Calculated properties

Task: estimate the DFT (LDA) result for the (1 0 1) RuYSb2 surface (P4/nmm, No. 129) (11.8 Å thick film).
Answer: DOS within ~0.2 eV of E_F 0.446 states/eV per atom

Task: estimate the DFT (r2SCAN) result for the (1 1 0) Pd5Fe3 surface (P4/mmm, No. 123) (3.8 Å thick film).
Answer: DOS within ~0.2 eV of E_F 0.811 states/eV per atom, spin polarisation in the vicinity of the Fermi level -56.10 % and largest local spin magnetic moment μ_spin 3.390 Bohr magnetons

Task: estimate the DFT-PBEsol result for the (1 1 0) GaInZrSc surface (P4mm, No. 99) (4.3 Å thick film) (remark: doubtful).
Answer: DOS within ~0.2 eV of E_F 1.467 states/eV per atom

Q: What does HSE06+D3(BJ) give for a two-dimensional (2D) nanosheet of Ni2PTe2 (P6_3/mmc, No. 194) (3-layer)?
A: The DOS within ~0.2 eV of E_F is 0.382 states/eV per atom.